| compound | case | functional | remark | result |
|---|---|---|---|---|
| gaseous Zr(OMe)4 | name: tetramethoxozirconium | G0W0@ωB97X-D3(BJ)//ωB97X-D3(BJ) | not checked against measurements | BE of occupied level 1 (levels counted from the highest, degeneracies grouped) 9.9 eV; BE of occupied level 2 (levels counted from the highest, degeneracies grouped) 10.5 eV; BE of occupied level 3 (levels counted from the highest, degeneracies grouped) 11.2 eV; BE of occupied level 4 (levels counted from the highest, degeneracies grouped) 15.0 eV; BE of occupied level 5 (levels counted from the highest, degeneracies grouped) 15.2 eV; BE of occupied level 6 (levels counted from the highest, degeneracies grouped) 15.2 eV |
| aqueous conversion of [Ti(C2O4)2(OH)(H2O)]⁻ (distorted octahedral, singlet, ligand bound by 4 carboxyl O) to [Ti(C2O4)2(OH)(H2O)2]⁻ (pentagonal bipyramidal, singlet, ligand bound by 4 carboxyl O) | balanced by liquid water; ligand, in any protonation state: oxalate | r2SCAN-D4/SMD//B3LYP-D4 with no outer waters | not checked against measurements | standard Gibbs energy difference (products − reactants) at 25 °C 19.6 kJ mol⁻¹ |
| Cu diffusion along the Ir Σ5(001) twist GB (fcc) | - | r2SCAN meta-GGA | this method missed its lab check | ΔE_sub of Cu relative to the most stable Cu state there 0.00 eV; ΔE(Cu_Ir–V_Ir) vs. the lowest-energy Cu configuration there 1.32 eV; relative energy of the Cu interstitial or interstitialcy, referenced to the most stable Cu state there 1.77 eV |
| adsorbate-free Cu(111) | C atom (bonded to 3 H and C; one of 2 alike) of intact adsorbed ZnEt2, adsorbate coverage of 0.67 per nm² | PBEsol ΔSCF on r2SCAN+rVV10 geometries | its lab check passed, but had no case like this; at best metastable, as a reacted form is lower | C 1s core-level binding energy relative to E_F (calibrated against one experimental peak) 284.05 eV |
| anatase titanium dioxide | nitrogen–yttrium complex (NO–YTi), charge -1, spin 1/2, about C2v symmetry, nucleus: O with 2 Ti at 1.85 to 1.93 Å and 1 Y at 2.14 Å, 2.73 Å from the atom with the most spin, mean of 2 alike | HSE06 hybrid DFT | this charge is never the stable one | a_iso(¹⁷O) -0.36 MHz; anisotropic part b of the ¹⁷O hyperfine interaction (A∥ = a_iso + 2b) 0.61 MHz; oxygen-17 quadrupole coupling constant (QCC) -0.72 MHz; EFG asymmetry (V_xx − V_yy)/V_zz 0.89; site spin magnetisation (Voronoi-cell integration) 0.004 electrons; integrated p spin density inside the atomic PAW sphere 0.004 electrons |
| fragmentation of surface-bound SiH3CH3 into CH3 and SiH3 adsorbates on Si-terminated NbSi2(10-12) after preadsorption of 5.2 × 10¹⁴ I atoms/cm² | 1.53 nm² surface supercell | harmonic transition-state theory on r2SCAN+rVV10//rev-vdW-DF2 | the same calculation in rev-vdW-DF2 missed its lab check on clean surfaces' barriers; the surface itself rearranges; the layer rearranges into a higher form than its reference, and a lower one may exist; a lower path, on which other bonds change too, may exist | log10 of the reactive uptake coefficient at 300 °C, excluding site blocking by the layer -17.9 |
| amorphous indium gallium oxide with an atomic In:Ga ratio of 2:1 | O atom (of a hydroxyl; neighbours Ga at 2.04 Å (which has 6 O), In at 2.32 Å (5 O), In at 2.39 Å (6 O); H at 0.971 Å; 0.97 Å from the defect) at interstitial H (charge +1; as a hydroxyl; nearest metals Ga at 2.4 Å, In at 2.6 Å, Ga at 2.9 Å, In at 2.9 Å and In at 3.1 Å) | HSE06 ΔSCF on r2SCAN geometries | a learned potential made the glass; without the cell's charged background, about 0.2 eV higher per unit of positive charge | O 1s binding energy relative to the average for oxygen in the defect-free film 1.82 eV |
| transition state of the gas-phase ligand exchange NbH3Cp2 + SiH2Cl2 → NbH2Cp2Cl + SiH3Cl | on the singlet surface | ωB97X-D3(BJ) | - | bond-breaking Nb···H distance 2.35 Å; Mayer bond index of the breaking Nb···H bond 0.18; bond-breaking Si···Cl distance 2.44 Å; Mayer bond index of the breaking Si···Cl bond 0.48; interatomic distance R(Nb-Cl) of the incipient bond 2.85 Å; MBO of the forming Nb–Cl bond 0.50 |